Simulation summary

[DFT (LDA)] orthorhombic Pd2SnGe (Pmn2_1, #31), (100) face, 7.1 Å thin film (remark: doubtful): average DOS within approximately ±0.2 eV of the Fermi level = 0.430 states/eV per atom
[revPBE] Ta2Si (I4/mcm), (101) surface, 9.7 Å film: average DOS within approximately ±0.2 eV of the Fermi level = 0.799 states/eV per atom